First-principles data

| Crystal | Space group | Case | Method | Remark | Result |
|---|---|---|---|---|---|
| zirconium(III) nitride (ZrN) | Fm-3m | Ta randomly substituted for Zr, 6% of Zr sites, equivalent to 2.9 per 100 total lattice sites | LDA on PBEsol geometries | - | N(EF) 0.30 states/(eV atom) |
| aqueous oxidation of the Si-P bond of SiH2(OH)-PH2 (a cluster model of phosphorus-doped silicon) by H2O2 with HCl | - | +3 explicit H2O, [preassociated etchant] = 1 M, stepwise oxidation | ωB97M-V/SMD//B3LYP-D4 | this method missed its lab check | Gibbs free energy of association of the separated reactants into the reactant complex at 25 °C 19.7 kJ mol⁻¹; relative Gibbs free energy of TS1 (Si-O bond forming and 2 H transfers, 25 °C, separated reactants set to zero) 57.0 kJ mol⁻¹; ΔG(INT) vs. separated reactants (adduct, 25 °C) 47.5 kJ mol⁻¹; Gibbs free energy of TS2 (P–O bond formation, Si–P and O–O bond cleavage, H transfer) relative to the separated reactants at 25 °C 98.8 kJ mol⁻¹; free energy of the product complex with respect to the isolated reactants at 25 °C -409.0 kJ mol⁻¹ |
| bilayer of WSiGeN4 (N-Si-N-W-N-Ge-N from the bottom) on WSi2N4 midway between AbBcBbA BaAcAaB and AbBcBbA CbBaBbC stacking | - | stacking written from the bottom layer up, anion sites capitalized, lattice mismatch fully accommodated by strain | r2SCAN+rVV10 | not checked against measurements | energy above the AbBcBbA BaAcAaB stacking 37.26 meV per unit cell; interlayer spacing d (between the facing atomic planes) 3.096 Å; electrostatic potential step Δφ across the slab (vacuum above minus below) -553.6 mV |
| beta-gallia | C2/m | Ti-on-Ga substitution, Ga site type: 6 × O at mean 2.00 Å, spin polarization 0 μB at q = +1 and 1 μB at q = 0 | HSE06 hybrid DFT | such barriers missed their lab check, and real ones can be far lower | classical electron trapping barrier from configuration-coordinate potential energy curves, defect charge +1 before capture 0.04 eV; Marcus activation energy for electron capture by the defect in charge state +1 0.03 eV |
| SiH3–H bond-breaking step SiH4* → SiH3* + H* on Si-terminated t-WSi2(112) with 4.0 N(CH3)2 nm⁻² preadsorbed | - | slab cell with a surface area of 1.24 nm² | rev-vdW-DF2 | this method missed its lab check on clean surfaces' barriers | activation barrier relative to the adsorbed reactant 0.74 eV; reverse activation barrier from the separately adsorbed products 1.39 eV; ETS − E(gas-phase reactant) 0.51 eV |
| shorted metal-ferroelectric-metal structure of Pca2_1 Hf0.5Zr0.5O2(001) with N-terminated TiN(111) as top and bottom electrodes | - | 10 cation planes thick, ordered alloy, rock-salt TiN strained to fit the film, abrupt single-domain model, polarization counted from cubic fluorite, at the interface that the polarization points toward | r2SCAN+rVV10 | not checked against measurements; an electrode reconstructed; the film reconstructed here | area-normalised count of contacts from film oxygen to electrode titanium 1.3 per nm²; minimum distance between O in the film and Ti in the electrode 1.99 Å; mean contact distance d(O_film–Ti_electrode) 1.99 Å; area-normalised count of contacts from film hafnium to electrode nitrogen 6.3 per nm²; minimum distance between Hf in the film and N in the electrode 2.27 Å; mean contact distance d(Hf_film–N_electrode) 2.57 Å |
| outward diffusion of N at the Si/Ti-terminated C54-TiSi2(131) surface | - | axes a < b < c, the most weakly bound atom of an adsorbed layer of 9.5 N atoms/nm² (7 per cell), with the others left on the surface, from its most stable site up to 2.15 Å deep to that on the surface | RPBE on rescaled rev-vdW-DF2 geometries | not checked against measurements; the layer reconstructs the surface, and other reconstructions may be lower; a lower route may have been missed | ZPE-uncorrected overall barrier 2.04 eV |
| In2S3 bilayer of the α-In2Se3 type, fourfold side down over fourfold side up, going from AcBbA BcCaB to AcBbA CaAbC stacking by sliding | - | with +2% biaxial strain applied, stacking notation starts at the bottom, capitals mark anions | DFT-LDA | not checked against measurements; a layer's own planes slip at some shifts, so it may keep its form only by symmetry; the LDA lacks long-range dispersion | interlayer binding energy 9.91 meV/Å^2 |
| wurtzite aluminium nitride | - | pair made of a Zr-on-Al substitution and a S-on-N substitution, charge -1, spin 1/2, about C1 symmetry, nucleus: Zr with 4 N at 2.13 to 2.50 Å and 1 S at 2.42 Å, part of the defect and with the most spin | PBEsol on HSE06 geometries | hardly checked against measurements for such a metal; the ground state is unsure; the orbital term is left out, and may be large; the isotropic part lacks core polarization | ⁹¹Zr dipolar hyperfine term T (A∥ = a_iso + 2T) 11.6 MHz |
| a-HfSiO4 | - | reaction Hf-O + H2S → Hf-SH + H-O of one molecule with one Hf-O bond, site selected for a low-lying product state, Hf–O distance 1.97 Å, first shell of 6 O for the attacked Hf and 2 Hf for the leaving O, Hf–O–Hf = 107° | transition-state theory on r2SCAN+rVV10 | not checked against measurements; a learned potential made the glass; other bonds change too; includes the molecule's move from another atom, where it may react more easily; the attacked bond doesn't fully break; no tunnelling or back reaction | log10(A/s⁻¹) at 25 °C (ZPE term included in A) 13.9; log10(A/s⁻¹) at 400 °C (ZPE term included in A) 13.4; log10(A/s⁻¹) at 900 °C (ZPE term included in A) 13.3 |
| amorphous Si3N4 surface bearing 4.3 fluorine atoms and 4.3 NH groups per square nanometer | - | etch step (*N)3SiF + CH3F(g) → (*N)2SiF2 + *N(CH3) (CH3F breaking the Si-N back bond), Si site with initial bond lengths Si-F 1.58 Å and Si-N 1.73, 1.77, 1.80 Å, breaking the 1.80 Å bond, 1.16 nm² cell | transition-state theory on HSE06-D3(BJ)//r2SCAN+rVV10 | r2SCAN+rVV10 missed its lab check on barriers; a lower path may exist; a structure isn't fully relaxed; its edge-sharing tetrahedra may be unusually reactive; one patch of a glass that a learned potential made; one site of one small amorphous model; the surface is metastable, as it has a lower form; this method's largest rise lies between other states | log10 reaction rate (s⁻¹ per free site, from gas, 1 Torr, 25 °C) -32.1; log10 reaction rate (s⁻¹ per free site, from gas, 1 Torr, 250 °C) -17.0; log10 reaction rate (s⁻¹ per free site, from gas, 1 Torr, 600 °C) -8.8; log10(k/s⁻¹) for barrier crossing from the adsorbed state at 25 °C -28.0; log10(k/s⁻¹) for barrier crossing from the adsorbed state at 250 °C -10.5; log10(k/s⁻¹) for barrier crossing from the adsorbed state at 600 °C -1.3 |
| SiO2/4H-SiC(1-100) interface with one nearby Si atom replaced by C | - | 0.3 Å into the amorphous SiO2 from interface 1, at a site bonded to 1 C + 3 O, Fermi level at the VBM of 4H-SiC, against graphite and Si | HSE06 hybrid DFT | one site in one model; involves a charge that breaks a bond of the interface's own; not checked against measurements | defect formation energy E_f for q = -1 9.03 eV |
| Si-Si bond oxidation in an aqueous medium with ClO⁻ as the oxidant (silicon represented by a SiHF2-SiH3 cluster) | - | microsolvated by 3 additional H2O, c(etchant) = 1 mol/L, oxidation in multiple steps | r2SCAN-D4/SMD//B3LYP-D4 | this method missed its lab check; another path, with a much lower barrier, may be taken instead; a deeper minimum may come first, from which it would be higher; rough, as its top isn't a saddle; only the oxidant's O transfer was searched, and its Cl transfer may be much faster | maximum Gibbs energy rise from the reactants or any minimum to a later transition state at 25 °C 32.5 kJ mol⁻¹; lg(k/s⁻¹) per bond from Eyring theory at 25 °C and c(etchant) = 1 mol/L 7.1 |
| RhSi | Pnma | Cl migration by the interstitial mechanism, at rest Cl takes a site of Si and pushes that atom out, in the fastest direction, along [010], under 1 bar each of HCl and H2, as if the solution stayed dilute and no compound formed | PBEsol + harmonic transition-state theory on rescaled r2SCAN geometries and vibrations | not checked against measurements; the small cell strains the saddle, raising its energy; one hop wasn't confirmed by a DFT saddle, so a barrier may be higher | log10 permeability in atoms/(m·s) at 100 °C -76.0; log10 permeability in atoms/(m·s) at 400 °C -34.5; log10 permeability in atoms/(m·s) at 800 °C -15.1 |
| gaseous CHCl2I | - | name: dichloroiodomethane | binary-encounter-Bethe (BEB) theory on G0W0 levels//ωB97X-D3(BJ) | not checked against measurements | ⟨σ_ion v⟩ for Maxwellian electrons at kT_e = 2 eV 4.5e-16 m³/s; ⟨σ_ion v⟩ for Maxwellian electrons at kT_e = 3 eV 3.7e-15 m³/s; ⟨σ_ion v⟩ for Maxwellian electrons at kT_e = 5 eV 2.3e-14 m³/s; ⟨σ_ion v⟩ for Maxwellian electrons at kT_e = 10 eV 1.1e-13 m³/s |
| bixbyite indium sesquioxide | - | pair made of an In-site vacancy and a N-on-O substitution, C1-symmetric defect with net charge 0 | RPBE at r2SCAN's lattice | - | bond length r(N–O) in the defect centre 1.247 Å |
| polar Pca2₁ phase of Hf0.5Zr0.5O2 with 3.12 cat.% Sr and 3.12 cat.% W | - | cell relaxed to zero stress, single Hf15Zr15SrWO64 SQS, all units switched together via the tetragonal structure | r2SCAN+rVV10 | not checked against measurements | energy of the switched state relative to the initial state, with the dopant sites unchanged -5.4 meV per formula unit; switched charge density along c divided by two (Ps) 52.6 μC/cm2 |
| α-cristobalite SiO2(101) with 4.9 single silanols per nm² | - | reaction Zn-O-H* + InMe3 → Zn-O-InMe2* + CH4 (next cycle's ligand exchange; following O-H* + ZnMe2 → O-ZnMe* + CH4 and then O-ZnMe* + H2O → O-Zn(OH)* + CH4; the grafted Zn is bonded to one O and one OH of the surface), 1.63 nm² cell | HSE06-D3(BJ)//r2SCAN+rVV10 with a ωB97M-V cluster correction | not checked against measurements; other bonds change too | ΔE from infinitely separated reactants to infinitely separated products -1.53 eV; energy change on going from infinitely separated reactants to surface-bound products, before any desorb -1.65 eV; ΔE for desorption of the volatile product 0.12 eV |
| homogeneous gas-phase protolytic reaction between Sn(OH)3Cl and H2O producing Sn(OH)4 and HCl | - | - | PW6B95-D3(BJ)//ωB97X-D3(BJ) | the same calculation in ωB97M-V missed its lab check on activation energies; the saddle lies below the separated products | activation enthalpy at 298 K relative to the separated reactants on the singlet surface 37.3 kJ mol⁻¹ |
| gallium dangling bond back-bonded to three N atoms with an F atom added, near the interface of Si3N4 on the polar faces of Al0.25Ga0.75N | - | Al0.25Ga0.75N side of interface 1 with Si3N4 (Al0.25Ga0.75N(0001), metal polarity), distance 0.6 Å | r2SCAN meta-GGA | one site in one model; the site was built around H, so may be tight; a lower structure may be missing; the passivant also bonds to other atoms; not checked against measurements | fluorine binding energy (> 0 if bound) relative to the interstitial 6.0 Å within Al0.25Ga0.75N, EF at mid-gap of Al0.25Ga0.75N 4.03 eV |
| GeO2 on Ge(001) | - | O atom (bonded to 2 Ge at 1.74 to 1.76 Å with an angle of 135°; 2.2 Å from the defect's centre; 0.2 Å into the amorphous GeO2 from the interface) at an O vacancy (charge 0; 0.9 Å into the Ge from the interface) in a stack | HSE06 hybrid DFT | one small model of the interface | ground-state intrinsic atomic orbital (IAO) charge on the oxygen atom -0.82 e |
| Si2N2O | Cmc21 | Ni on Si's site, charge -1, spin 3/2, about C1 symmetry, nucleus: N with 2 Si at 1.68 Å and 1 Ni at 1.88 Å, 1.88 Å from the atom with the most spin, mean of 2 alike | HSE06 hybrid DFT | - | ¹⁴N principal hyperfine coupling constant (smallest in magnitude) 9.48 MHz; nitrogen-14 hyperfine interaction tensor eigenvalue with the middle absolute value 12.2 MHz; largest-magnitude principal component of the nitrogen-14 hyperfine interaction 17.0 MHz; core-polarization correction to the ¹⁴N Fermi-contact hyperfine coupling -3.00 MHz |
| gaseous InMe2(acac) | - | name: (acetylacetonato)dimethylindium | binary-encounter-Bethe (BEB) theory on G0W0 levels//ωB97X-D3(BJ) | not checked against measurements | total ionization cross section at an incident electron energy of 70 eV 26.7 Å²; total ionization cross section at an incident electron energy of 100 eV 26.3 Å²; total ionization cross section at an incident electron energy of 200 eV 21.4 Å²; total ionization cross section at an incident electron energy of 500 eV 12.9 Å²; total ionization cross section at an incident electron energy of 1000 eV 7.88 Å² |
| EtSH adsorbed on hydroxylated tetragonal SrTiO3(001), SrO-ended, with 3.3 OH that bridge two Sr and 3.3 lattice OH per nm² | - | molecular adsorbate, areal density 0.83 nm⁻² | RPBE-D3//r2SCAN+rVV10 | not checked against measurements; the real surface's reconstruction is left out; the surface is metastable, as it has a lower form; at best metastable, as a reacted form is lower in r2SCAN+rVV10 | ΔE_ads (negative means binding) -0.76 eV |
| a-La2Si2O7 | - | reaction Si-O + HCl → Si-Cl + H-O of one molecule with one Si-O bond, at one 1.63 Å bond picked for a low product, with the attacked Si bonded to 4 O, and the leaving O to 1 Si and 3 La at angles of 86°, 89° and 155° to the bond | r2SCAN+rVV10 | a learned potential made the glass; the molecule falls apart with no barrier | calculated cell bandgap at the Γ point after the reaction 4.77 eV |
| In-Ga-Zn oxide (amorphous, 2:1:3 metal atomic ratio) | - | Zn atom (bonded to 5 O at 1.92 to 2.50 Å), quenched structure 5, no defects | LAK on r2SCAN geometries | such values missed their lab check; a learned potential made the glass | ⁶⁷Zn quadrupolar coupling constant C_Q 12.3 MHz |
| amorphous Ga-Zn oxide (Ga:Zn = 5:1) | - | O atom (neighbours Ga at 1.85 Å (which has 4 O), Ga at 1.91 Å (5 O), Ga at 1.95 Å (5 O)), defect-free, quenched sample 5, 1 eV broadening, energy scale calibrated to ZnO's measured peak | r2SCAN with half a core hole | not checked against measurements; a learned potential made the glass | peak absorption cross section at the oxygen K edge (1st peak out of 3) 1.42 Mb; O K-edge XANES peak height (absolute cross section, 2nd of 3 peaks) 0.75 Mb; O K-edge XANES peak cross-section (peak 3 of 3) 0.59 Mb |
| bare CaO(100) | - | reaction Ca(OCH3)* + CH3OH(g) → Ca(OCH3)2* + H* (on O) at a top Ca atom (originally bonded to 5 O), 1.37 nm² cell | HSE06-D3(BJ)//r2SCAN+rVV10 | not checked against measurements | ΔE_uptake of the ligand -1.23 eV |
| antipolar orthorhombic (Pbca) ZrO2 with Y on 6.25% of the cation sites and Cl on 3.12% of the anion sites | - | stress-free, one quasi-random Zr30Y2O62Cl2 cell | r2SCAN+rVV10 | - | effective coordination number around Y 6.6; mean bond length around Y 2.283 Å; effective coordination number around Zr 6.7; mean bond length around Zr 2.154 Å; effective coordination number around O 3.4; mean bond length around O 2.156 Å |
| slab model of the antipolar orthorhombic Pbca Hf0.5Zr0.5O2 (201) surface (free-standing, 8 cation layers) | - | hkl relative to a 10.0 Å × 5.2 Å × 5.1 Å cell, alternating Hf and Zr cation planes, each surface covered with 3 H2O per 75 Å² cell | LDA on r2SCAN+rVV10 geometries | not checked against measurements | formation energy relative to monoclinic P21/c bulk and gas-phase H2O at 0 K 159.8 meV per cation; polymorph energy of the bulk from which the slab was cut, measured from the monoclinic (P21/c) bulk 26.8 meV per cation |
| O-decorated N vacancy close to the interface of Si3N4 on Si(001) | - | at a depth of 0.3 Å in amorphous Si3N4 from interface 1 | HSE06 hybrid DFT | one site in one model | total spin moment in charge state -1 0.00 Bohr magnetons; shortest bond length of the O atom, to Si, charge state -1 1.623 Å; intrinsic atomic orbital charge, O atom, q = -1 -0.90 e |
| unmodified platinum (111) | - | ordered monolayer of the carboxylic acid C13H26O2 (R-COOH → RCOO* + ½ H2, R = dodecyl) | r2SCAN+rVV10 on rev-vdW-DF2 geometries | this kind of calculation missed its lab check | surface density that minimises the energy per adsorbed molecule (3.75, 4.28 and 5 compared) 4.28 molecules/nm² |